LDA predicts that a Te_Sb center (site 2 of 2) in ordered Ga0.25Al0.75P0.5Sb0.5 (Cm) (on 1 of 12 sublattice sites) (remark: doubtful: it includes the strain energy of another functional's geometry) has a substitution energy of 0.02 eV.
WC predicts that Hf substituting for Zr (site 1 of 2) in Zr3MoRu2Si3 (Cm) (1 in 9) (remark: doubtful: it includes the strain energy of another functional's geometry) has a substitution energy of 0.04 eV.